First-principles data

Cs2CdH4 (I4/mmm) by r2SCAN+rVV10 => mean atomic volume 20 Å^3/atom